When zinc-blende AlP (F-43m) is calculated with r²SCAN, the volume is 21 Å³ per atom.
We ran HSE on MgGa2GeN4 (Pmn2_1, No. 31) and found that its computed band gap is 3.6 eV.
When the (1 1 1) surface plane of beta-CrPO4 (Cmcm, No. 63) is calculated with r2SCAN+U+rVV10, the surface energy is 1.4 J/m².
When Ni2Pt3 (P-1, No. 2) is calculated with r²SCAN, the shear modulus is 81 GPa and the Young's modulus is 217 GPa.
When SrZrSe3 (Pnma) is calculated with r²SCAN, the computed band gap is 0.5 eV.
We ran r2SCAN+rVV10 on 3R-NbSe2 (remark: the magnetic order is undecided) and found that its magnetic moment is 0.3 μB per atom.
We ran HSE06, as a correction to r2SCAN on the (0 0 1) surface plane of scheelite HfGeO4 and found that its electron affinity by HSE06 is 2.61 eV and its ionisation energy by HSE06 is 8.85 eV.
When Sb4Te3Se3 (R3m, No. 160) is calculated with HSE, the computed least direct gap is 0.21 eV and the computed band gap with spin-orbit coupling is 0.11 eV. In experiments on Sb2Se1.5Te1.5 (alloy), the optical gap is 0.09 eV (optical properties).
When Cs2BaNb2O7 (C2/m, No. 12) is calculated with r²SCAN, the shear modulus is 29 GPa and the Young's modulus is 74 GPa.
We ran r2SCAN+rVV10 on MgCdSe2 (P-4m2, No. 115) and found that its electrons' least distance to the next band, among the states near their edge is 1.60 eV, its electron mass in the lightest direction is 0.17 mₑ, its electron mass in the heaviest direction is 0.19 mₑ, its distance from the electrons' edge to the other spin's is 0.00 eV, its electrons' distance to the next band at their edge is 1.67 eV and its holes' least distance to the next band, among the states near their edge is 0.00 eV.
When Sr3LaMg8(PO4)8 (P3, No. 143) is calculated with PBE0 (remark: the magnetic order is undecided), the magnetic moment is 0.0 μB per atom.
When Ba7Ga32SnO56 (C2, No. 5) is calculated with r²SCAN, the density is 4.89 g/cm³, the energy above competing phases is 36 meV/atom and the cohesive energy is 5.02 eV/atom.
When the (-112) surface of Sr2La2MgTi3O12 (P1) is calculated with r²SCAN, the surface energy is 1.3 J/m².
We ran r²SCAN on NaZr2S4 (R-3m, No. 166) and found that its volume is 21 Å³ per atom.
We ran r²SCAN on Sr2CeMnO6 (P2_1/c, No. 14) and found that its bulk modulus is 153 GPa.
We ran r2SCAN+rVV10 on NdHBr2 (P6_3/mmc, No. 194) and found that its density is 5.28 g/cm³ and its energy above competing phases is -57 meV/atom.